Simulation summary

InGaBAlP4 [Pm], -3.6% uniaxial strain along [001], other dimensions held by MACE-MPA-0 (machine-learned potential) => strain energy 13.22 meV per atom, uniaxial stress (tension positive) -6.019 GPa